Calculated properties

With RPBE, we obtain for TiGeSi in C2/c, no. 15 a DOS within ~0.4 eV of E_F of 0.372 states/eV per atom.

With r²SCAN+D3(BJ), we obtain for Br incorporated on the S sublattice (site 3 of 3) in TaMoS₃Te in P3m1, no. 156 (1 of 12 replaced) a DOS within ~0.4 eV of E_F of 0.258 states/eV per atom.

With PBE, we obtain for a 2D sheet of WTiTeSe₃ a DOS within ~0.4 eV of E_F of 0.583 states/eV per atom and a mixing energy relative to isostructural WTiTe₄ and WTiSe₄ sheets of -5.400 meV per atom.

With optB88-vdW, we obtain for In incorporated on the Mo sublattice in tantalum molybdenum selenide (TaMoSe₄) in P6̄m2, no. 187 (1 of 4 replaced) (remark: doubtful) a DOS within ~0.4 eV of E_F of 0.659 states/eV per atom.

Calculations on Sn substituting for Ga (site 2 of 6) in Ga6N5As in P3m1 (16.7% Sn) with LDA yield a DOS within ~0.4 eV of E_F of 0.202 states/eV per atom.

With PBEsol, we obtain for a neutral vacancy on the C sublattice in Sc₂BC₂ in I4/mmm, no. 139 (supercell of 25 atoms) a DOS within ~0.4 eV of E_F of 0.386 states/eV per atom.

Calculations on F incorporated on the O sublattice (next to 2 Ir and 1 Ti) in titanium iridium oxide (TiIrO₄) in Cmmm, no. 65 (1 of 16 replaced) with r2SCAN yield a DOS within ~0.4 eV of E_F of 0.306 states/eV per atom.

Calculations on hafnium titanium vanadium nitride (HfTiVN₃) in P3m1, no. 156 with r2SCAN yield a DOS within ~0.4 eV of E_F of 0.499 states/eV per atom.

Calculations on a neutral vacancy on the Cr sublattice in chromium niobium sulfide (CrNb₃S₆) in P6₃22, no. 182 (supercell of 40 atoms) with PBEsol yield a DOS within ~0.4 eV of E_F of 0.332 states/eV per atom, a near-E_F spin polarization of 21.29 %, a total spin moment per cell of 7.365 Bohr magnetons and a maximum spin magnetic moment on a single atom of 2.438 Bohr magnetons.

Calculations on yttrium monoselenide (YSe) in Immm, no. 71 with PBEsol yield a DOS within ~0.4 eV of E_F of 0.477 states/eV per atom, a directionally averaged bare plasma frequency of 6.536 eV and a bulk resistivity × MFP, directional mean of 10.32 10⁻¹⁶ Ω m².

With r²SCAN+D3(BJ)-ATM+SOC, we obtain for Hf substituting for Ti (next to 4 Li and 8 Ti) in Ti2AgLi in P4mm (12.5% Hf) a DOS within ~0.4 eV of E_F of 0.520 states/eV per atom.

Calculations on a neutral vacancy on the Ag sublattice in Ca-Ag compound CaAg in Cmcm, no. 63 (supercell of 24 atoms) with PBEsol yield a DOS within ~0.4 eV of E_F of 0.559 states/eV per atom.

Calculations on Ni incorporated on the Pd sublattice in Li-Pd-Al compound LiPdAl₂ in Fm3̄m, no. 225 (Ni doping level: 12.5%) with PBEsol (remark: doubtful) yield a DOS within ~0.4 eV of E_F of 0.220 states/eV per atom.

With LAK, we obtain for TaNb₂AlCN₃ in Pmm2, no. 25 a DOS within ~0.4 eV of E_F of 0.324 states/eV per atom.

With r2SCAN, we obtain for a neutral vacancy on the Co sublattice (next to 9 Co and 3 Ir) in Ir-Co compound IrCo₃ in P6̄m2, no. 187 (supercell of 36 atoms) a DOS within ~0.4 eV of E_F of 0.897 states/eV per atom, a near-E_F spin polarization of -42.65 %, a total spin moment per cell of 52.17 Bohr magnetons and a maximum spin magnetic moment on a single atom of 2.025 Bohr magnetons.

With LDA, we obtain for a neutral vacancy on the O sublattice (next to 1 Hf and 2 Ti) in hafnium titanium vanadium oxide (HfTi₂VO₈) in Cmmm, no. 65 (supercell of 24 atoms) (remark: doubtful) a DOS within ~0.4 eV of E_F of 0.420 states/eV per atom and a near-E_F spin polarization of 72.59 %.

With optB88-vdW, we obtain for Al substituting for Zn (site 1 of 2) in Pt3Zn3Sn2 in Pmm2 (16.7% Al) a DOS within ~0.4 eV of E_F of 0.350 states/eV per atom.

Calculations on Bi substituting for Nb (next to 6 N) in TaNb2CN2 in P3m1 (25% Bi) with r2SCAN yield a DOS within ~0.4 eV of E_F of 0.465 states/eV per atom.

Calculations on B incorporated on the C sublattice (next to 2 Nb and 4 Ta) in TaNbCN in Pmm2, no. 25 (1 of 8 replaced) with r2SCAN yield a DOS within ~0.4 eV of E_F of 0.539 states/eV per atom.

With PBE+D3(BJ), we obtain for TaWS₂Se₂ in P3m1, no. 156 a DOS within ~0.4 eV of E_F of 0.357 states/eV per atom.

With LDA, we obtain for Sb incorporated on the Ge sublattice in WGeSi in I4mm, no. 107 (Sb doping level: 11.1%) a DOS within ~0.4 eV of E_F of 0.210 states/eV per atom.

With PBE, we obtain for a neutral Cu antisite on the Ag site (site 2 of 2) in silver copper selenide (Ag₂Cu₃Se₄) in P4̄3m, no. 215 (supercell of 36 atoms) a DOS within ~0.4 eV of E_F of 0.644 states/eV per atom.

Calculations on PtAg2H2 in C2/m with SCAN yield a DOS within ~0.4 eV of E_F of 0.129 states/eV per atom.

With r²SCAN+D3(BJ)-ATM+SOC, we obtain for zirconium tungsten carbide (Zr₂W₂C₃) in R3m, no. 160 a DOS within ~0.4 eV of E_F of 0.368 states/eV per atom.